Calculations on a freestanding (001)-oriented HfO₂ thin film 6 cation layers thick, cut from the ferroelectric orthorhombic Pca2_1 phase (polar axis c, at +1.5% biaxial strain, with 1 × (OH⁻ added on the positive face and H⁺ added on the negative face) per 27 Å² cell) with LDA on r2SCAN+rVV10 geometries (remark: not checked against measurements; sensitive to the arrangement of H) yield a vacuum level at the polarization's positive face minus that at its negative face of 0.31 eV.
With r2SCAN+rVV10, we obtain for a freestanding (100)-oriented Hf₀.₅Zr₀.₅O₂ thin film 6 cation layers thick, cut from the ferroelectric orthorhombic Pca2_1 phase (polar axis c, Hf and Zr in alternate planes, with 2 × (O replaced by NH) on each face per 26 Å² cell) (remark: not checked against measurements; sensitive to the arrangement of H) a vacuum level at the polarization's positive face minus that at its negative face of -0.17 eV and a change in ionisation energy from the bare film (from the bulk band edge, mean of both faces) of -1.98 eV.